First-principles data

Ba3C4N2 [P21/c]
functional: DFT (r2SCAN)
net moment: 0.00 μB per atom